DFT results

DFT (LDA) gives a perovskite SrHfO3 supercell of 8 formula units with 1 Sr replaced by La and another 1 by Na (Pm-symmetry configuration, lowest in energy of those found, stress σ = 0, pseudocubic directions with c ≥ b ≥ a) (remark: not checked against measurements; includes local shifts around the defects) a mean Hf polar displacement along the a axis of 0.000 Å, a mean Hf polar displacement ⟨u_b⟩ of 0.010 Å, an average polar shift of Hf in the c direction of 0.023 Å and an ionic polarisation using formal charges of 5.7 μC/cm².